According to GGA-PBEsol, alpha-manganese(II) telluride (remark: doubtful) has a near-Fermi-level density of states (DOS, window half-width ≈ 0.2 eV) of 0.350 states/eV per atom.

At the r²SCAN level, AlBNP [Cm] (+1% uniaxial strain along [001]) shows an atomic volume of 12.1 Å^3/atom.

At the LDA level, LiRh4Au2Cd [Pmmm] shows an E_f of 0.14 eV per atom.

At the Stillinger-Weber (force field) level, Hg2ZnTe3 [Imm2] (+1% uniaxial strain along [010]) shows an energy difference ΔE with respect to the unstrained lattice of 0.434 meV atom⁻¹ and a tension-positive uniaxial stress of 0.453 GPa.

At the r²SCAN level, WZrGe2Si2 [Amm2] (on the lattice of WMoGe2Si2) shows a near-Fermi-level density of states (DOS, window half-width ≈ 0.4 eV) of 0.288 states/eV per atom.

According to GGA-PBEsol, PtSi (platinum silicide) [Pmmn] (on the lattice of NiSi) has a bulk elastic modulus of 571 GPa.

According to r²SCAN, AgCoO2 (silver cobalt oxide) [R-3m] (remark: doubtful: the cell is unstable against strain in DFT) has a single-crystal elastic constant C11 of 334.6 GPa, a single-crystal elastic constant C12 of 124.1 GPa, a single-crystal elastic constant C13 of 104.2 GPa, a single-crystal elastic constant C33 of 228.9 GPa and a single-crystal elastic constant C44 of -17.90 GPa.

At the r²SCAN level, Lu5Sn3 [P63/mcm] shows a crystal density of 9.774 g cm⁻³, a mean nearest-neighbor separation of 3.027 Å, a lattice parameter a of 8.714 Å, a c of 6.360 Å and an average Lu-site bond length (first coordination sphere) of 3.177 Å.

According to PBE+U, GdPdSi3 [P2/m] has a magnetic moment of 0.00 μB per atom.

According to GGA-PBEsol, TiSnSi2O8 [P-4m2] has an atomic volume of 21.6 Å^3/atom.

At the GGA-PBEsol level, SnSi3O8 [C2] (+1.5% biaxial strain in the (001) plane) shows a theoretical bandgap energy of 3.54 eV.

At the PBE0 level, anatase TiO2 [I41/amd] (+1% biaxial strain in the (110) plane) shows a theoretical bandgap energy of 4.33 eV. As measured, unstrained TiO2 (anatase, I41/amd) has a band gap of 3.2 eV (bulk value).

At the MACE-MPA-0 (machine-learned potential) level, ZrCoH3 (zirconium cobalt hydride) [Cmcm] (+3% biaxial strain in the (001) plane, other dimensions held) shows an energy difference ΔE with respect to the unstrained lattice of 15.10 meV atom⁻¹ and an average in-plane stress (σxx + σyy)/2 (tensile > 0) of 9.443 GPa.

At the GGA-PBE level, TiVMoN3 [P3m1] (at 4.5 GPa) shows a lattice parameter a of 2.936 Å, a c of 7.513 Å, a crystal density of 7.011 g cm⁻³ and a mean nearest-neighbor separation of 2.083 Å.

At the revPBE level, rock-salt lead(II) sulfide (+2.4% uniaxial strain along [001]) (remark: doubtful: the differences between the cells may be largely numerical noise or rounding) shows a lowest zone-centre optic mode frequency (negative when imaginary) of -34.89 cm^-1.

At the MACE-MPA-0 (machine-learned potential) level, AgAlMo2O8 [P2] (-4.5% biaxial strain in the (001) plane) shows an energy difference ΔE with respect to the unstrained lattice of 28.20 meV atom⁻¹ and an average in-plane stress (σxx + σyy)/2 (tensile > 0) of -8.969 GPa.